Computed values

[r2SCAN+rVV10] amorphous Si95Sr5 oxynitride with 48% N (remark: a learned potential made the glass; this method failed its lab check; its conductivities tend to be low): thermal conductivity (Allen-Feldman, 100 K) = 0.410 W/m·K, thermal conductivity (Allen-Feldman, 150 K) = 0.637 W/m·K, thermal conductivity (Allen-Feldman, 200 K) = 0.810 W/m·K, thermal conductivity (Allen-Feldman, 250 K) = 0.941 W/m·K, thermal conductivity (Allen-Feldman, 400 K) = 1.18 W/m·K, thermal conductivity (Allen-Feldman, 500 K) = 1.26 W/m·K
[r2SCAN+rVV10] non-crystalline AlSiOxNy (Al:Si = 74:26, O:N = 89:11) (remark: a learned potential made the glass; this method failed its lab check; its conductivities tend to be low): thermal conductivity (Allen-Feldman, 600 K) = 1.65 W/m·K
[r2SCAN+rVV10] amorphous Al51Mg29Y20 oxynitride with 11% N (remark: a learned potential made the glass; this method failed its lab check; its conductivities tend to be low): thermal conductivity (Allen-Feldman, 100 K) = 0.496 W/m·K, thermal conductivity (Allen-Feldman, 150 K) = 0.751 W/m·K, thermal conductivity (Allen-Feldman, 200 K) = 0.937 W/m·K, thermal conductivity (Allen-Feldman, 250 K) = 1.07 W/m·K, thermal conductivity (Allen-Feldman, 400 K) = 1.28 W/m·K, thermal conductivity (Allen-Feldman, 500 K) = 1.35 W/m·K
[r2SCAN+rVV10] non-crystalline AlSiYOxNy (Al:Si:Y = 45:30:25, O:N = 88:12) (remark: a learned potential made the glass; this method failed its lab check; its conductivities tend to be low): thermal conductivity (Allen-Feldman, 100 K) = 0.439 W/m·K, thermal conductivity (Allen-Feldman, 150 K) = 0.641 W/m·K, thermal conductivity (Allen-Feldman, 200 K) = 0.789 W/m·K, thermal conductivity (Allen-Feldman, 250 K) = 0.897 W/m·K, thermal conductivity (Allen-Feldman, 400 K) = 1.08 W/m·K, thermal conductivity (Allen-Feldman, 500 K) = 1.14 W/m·K
[r2SCAN+rVV10] non-crystalline In0.88Zn0.12O1.44 (remark: a learned potential made the glass; this method failed its lab check; its conductivities tend to be low): thermal conductivity (Allen-Feldman, 600 K) = 0.907 W/m·K
[r2SCAN+rVV10] non-crystalline In0.57Ga0.33Si0.1O1.55 (remark: a learned potential made the glass; this method failed its lab check; its conductivities tend to be low): thermal conductivity (Allen-Feldman, 100 K) = 0.422 W/m·K, thermal conductivity (Allen-Feldman, 150 K) = 0.547 W/m·K, thermal conductivity (Allen-Feldman, 200 K) = 0.630 W/m·K, thermal conductivity (Allen-Feldman, 250 K) = 0.686 W/m·K, thermal conductivity (Allen-Feldman, 400 K) = 0.772 W/m·K, thermal conductivity (Allen-Feldman, 500 K) = 0.798 W/m·K
[r2SCAN+rVV10] non-crystalline Si–N–H (50 at.% Si, 35 at.% N and 15 at.% H, 2.273 g/cc) (remark: a learned potential made the glass; this method failed its lab check; its conductivities tend to be low): thermal conductivity (Allen-Feldman, 100 K) = 0.364 W/m·K, thermal conductivity (Allen-Feldman, 150 K) = 0.528 W/m·K, thermal conductivity (Allen-Feldman, 200 K) = 0.639 W/m·K, thermal conductivity (Allen-Feldman, 250 K) = 0.715 W/m·K, thermal conductivity (Allen-Feldman, 400 K) = 0.839 W/m·K, thermal conductivity (Allen-Feldman, 500 K) = 0.879 W/m·K
[r2SCAN+rVV10] amorphous La39Hf33Zr28 oxide (remark: a learned potential made the glass; this method failed its lab check; its conductivities tend to be low): thermal conductivity (Allen-Feldman, 100 K) = 0.410 W/m·K, thermal conductivity (Allen-Feldman, 150 K) = 0.560 W/m·K, thermal conductivity (Allen-Feldman, 200 K) = 0.666 W/m·K, thermal conductivity (Allen-Feldman, 250 K) = 0.740 W/m·K, thermal conductivity (Allen-Feldman, 400 K) = 0.850 W/m·K, thermal conductivity (Allen-Feldman, 500 K) = 0.883 W/m·K
[r2SCAN+rVV10] non-crystalline Al0.62La0.38O1.5 (remark: a learned potential made the glass; this method failed its lab check; its conductivities tend to be low): thermal conductivity (Allen-Feldman, 100 K) = 0.398 W/m·K, thermal conductivity (Allen-Feldman, 150 K) = 0.571 W/m·K, thermal conductivity (Allen-Feldman, 200 K) = 0.698 W/m·K, thermal conductivity (Allen-Feldman, 250 K) = 0.788 W/m·K, thermal conductivity (Allen-Feldman, 400 K) = 0.936 W/m·K, thermal conductivity (Allen-Feldman, 500 K) = 0.982 W/m·K
[r2SCAN+rVV10] non-crystalline Si0.64N0.36 (2.818 g/cc) (remark: a learned potential made the glass; this method failed its lab check; its conductivities tend to be low): thermal conductivity (Allen-Feldman, 100 K) = 0.459 W/m·K, thermal conductivity (Allen-Feldman, 150 K) = 0.682 W/m·K, thermal conductivity (Allen-Feldman, 200 K) = 0.832 W/m·K, thermal conductivity (Allen-Feldman, 250 K) = 0.933 W/m·K, thermal conductivity (Allen-Feldman, 400 K) = 1.08 W/m·K, thermal conductivity (Allen-Feldman, 500 K) = 1.13 W/m·K
[r2SCAN+rVV10] non-crystalline Ge31Sb11Te58 (remark: a learned potential made the glass; this method failed its lab check; its conductivities tend to be low): thermal conductivity (Allen-Feldman, 100 K) = 0.152 W/m·K, thermal conductivity (Allen-Feldman, 150 K) = 0.159 W/m·K, thermal conductivity (Allen-Feldman, 200 K) = 0.161 W/m·K, thermal conductivity (Allen-Feldman, 250 K) = 0.162 W/m·K, thermal conductivity (Allen-Feldman, 400 K) = 0.163 W/m·K, thermal conductivity (Allen-Feldman, 500 K) = 0.164 W/m·K
[r2SCAN+rVV10] non-crystalline Zn0.62In0.24Ga0.14O1.19 (remark: a learned potential made the glass; this method failed its lab check; its conductivities tend to be low): thermal conductivity (Allen-Feldman, 100 K) = 0.467 W/m·K, thermal conductivity (Allen-Feldman, 150 K) = 0.597 W/m·K, thermal conductivity (Allen-Feldman, 200 K) = 0.682 W/m·K, thermal conductivity (Allen-Feldman, 250 K) = 0.740 W/m·K, thermal conductivity (Allen-Feldman, 400 K) = 0.826 W/m·K, thermal conductivity (Allen-Feldman, 500 K) = 0.851 W/m·K
[r2SCAN+rVV10] non-crystalline As0.3Te0.3Ge0.2Sb0.2 (remark: a learned potential made the glass; this method failed its lab check; its conductivities tend to be low): thermal conductivity (Allen-Feldman, 100 K) = 0.136 W/m·K, thermal conductivity (Allen-Feldman, 150 K) = 0.142 W/m·K, thermal conductivity (Allen-Feldman, 200 K) = 0.144 W/m·K, thermal conductivity (Allen-Feldman, 250 K) = 0.146 W/m·K, thermal conductivity (Allen-Feldman, 400 K) = 0.147 W/m·K, thermal conductivity (Allen-Feldman, 500 K) = 0.147 W/m·K
[r2SCAN+rVV10] non-crystalline Si47Te53 (remark: a learned potential made the glass; this method failed its lab check; its conductivities tend to be low): thermal conductivity (Allen-Feldman, 100 K) = 0.123 W/m·K, thermal conductivity (Allen-Feldman, 150 K) = 0.133 W/m·K, thermal conductivity (Allen-Feldman, 200 K) = 0.139 W/m·K, thermal conductivity (Allen-Feldman, 250 K) = 0.142 W/m·K, thermal conductivity (Allen-Feldman, 400 K) = 0.146 W/m·K, thermal conductivity (Allen-Feldman, 500 K) = 0.147 W/m·K
[r2SCAN+rVV10] non-crystalline Zn0.52Si0.3W0.18O1.66 (remark: a learned potential made the glass; this method failed its lab check; its conductivities tend to be low): thermal conductivity (Allen-Feldman, 100 K) = 0.351 W/m·K, thermal conductivity (Allen-Feldman, 150 K) = 0.445 W/m·K, thermal conductivity (Allen-Feldman, 200 K) = 0.503 W/m·K, thermal conductivity (Allen-Feldman, 250 K) = 0.544 W/m·K, thermal conductivity (Allen-Feldman, 400 K) = 0.615 W/m·K, thermal conductivity (Allen-Feldman, 500 K) = 0.640 W/m·K
[r2SCAN+rVV10] non-crystalline SiCaOxNy (Si:Ca = 89:11, O:N = 48:52) (remark: a learned potential made the glass; this method failed its lab check; its conductivities tend to be low): thermal conductivity (Allen-Feldman, 100 K) = 0.445 W/m·K, thermal conductivity (Allen-Feldman, 150 K) = 0.681 W/m·K, thermal conductivity (Allen-Feldman, 200 K) = 0.856 W/m·K, thermal conductivity (Allen-Feldman, 250 K) = 0.986 W/m·K, thermal conductivity (Allen-Feldman, 400 K) = 1.22 W/m·K, thermal conductivity (Allen-Feldman, 500 K) = 1.30 W/m·K
[r2SCAN+rVV10] amorphous As49Se51 (remark: a learned potential made the glass; this method failed its lab check; its conductivities tend to be low): thermal conductivity (Allen-Feldman, 100 K) = 0.136 W/m·K, thermal conductivity (Allen-Feldman, 150 K) = 0.146 W/m·K, thermal conductivity (Allen-Feldman, 200 K) = 0.150 W/m·K, thermal conductivity (Allen-Feldman, 250 K) = 0.152 W/m·K, thermal conductivity (Allen-Feldman, 400 K) = 0.154 W/m·K, thermal conductivity (Allen-Feldman, 500 K) = 0.155 W/m·K
[r2SCAN+rVV10] non-crystalline Al0.49Zr0.2K0.17B0.14O1.43 (remark: a learned potential made the glass; this method failed its lab check; its conductivities tend to be low): thermal conductivity (Allen-Feldman, 600 K) = 0.933 W/m·K
[r2SCAN+rVV10] non-crystalline SiZrOxNy (Si:Zr = 84:16, O:N = 43:57) (remark: a learned potential made the glass; this method failed its lab check; its conductivities tend to be low): thermal conductivity (Allen-Feldman, 600 K) = 1.25 W/m·K
[r2SCAN+rVV10] amorphous Si89Ca11 oxynitride with 59% N (remark: a learned potential made the glass; this method failed its lab check; its conductivities tend to be low): thermal conductivity (Allen-Feldman, 100 K) = 0.441 W/m·K, thermal conductivity (Allen-Feldman, 150 K) = 0.686 W/m·K, thermal conductivity (Allen-Feldman, 200 K) = 0.870 W/m·K, thermal conductivity (Allen-Feldman, 250 K) = 1.01 W/m·K, thermal conductivity (Allen-Feldman, 400 K) = 1.25 W/m·K, thermal conductivity (Allen-Feldman, 500 K) = 1.34 W/m·K
[r2SCAN+rVV10] non-crystalline Ta0.57Zr0.43O2.285 (remark: a learned potential made the glass; this method failed its lab check; its conductivities tend to be low): thermal conductivity (Allen-Feldman, 100 K) = 0.415 W/m·K, thermal conductivity (Allen-Feldman, 150 K) = 0.574 W/m·K, thermal conductivity (Allen-Feldman, 200 K) = 0.689 W/m·K, thermal conductivity (Allen-Feldman, 250 K) = 0.773 W/m·K, thermal conductivity (Allen-Feldman, 400 K) = 0.913 W/m·K, thermal conductivity (Allen-Feldman, 500 K) = 0.958 W/m·K
[r2SCAN+rVV10] non-crystalline Si0.84Al0.16O1.92 (remark: a learned potential made the glass; this method failed its lab check; its conductivities tend to be low): thermal conductivity (Allen-Feldman, 600 K) = 1.14 W/m·K
[r2SCAN+rVV10] non-crystalline SiAlOxNy (Si:Al = 64:36, O:N = 48:52) (remark: a learned potential made the glass; this method failed its lab check; its conductivities tend to be low): thermal conductivity (Allen-Feldman, 100 K) = 0.497 W/m·K, thermal conductivity (Allen-Feldman, 150 K) = 0.779 W/m·K, thermal conductivity (Allen-Feldman, 200 K) = 0.991 W/m·K, thermal conductivity (Allen-Feldman, 250 K) = 1.15 W/m·K, thermal conductivity (Allen-Feldman, 400 K) = 1.43 W/m·K, thermal conductivity (Allen-Feldman, 500 K) = 1.52 W/m·K
[r2SCAN+rVV10] amorphous Zr36Al26La26Ti12 oxide (remark: a learned potential made the glass; this method failed its lab check; its conductivities tend to be low): thermal conductivity (Allen-Feldman, 100 K) = 0.420 W/m·K, thermal conductivity (Allen-Feldman, 150 K) = 0.597 W/m·K, thermal conductivity (Allen-Feldman, 200 K) = 0.727 W/m·K, thermal conductivity (Allen-Feldman, 250 K) = 0.820 W/m·K, thermal conductivity (Allen-Feldman, 400 K) = 0.971 W/m·K, thermal conductivity (Allen-Feldman, 500 K) = 1.02 W/m·K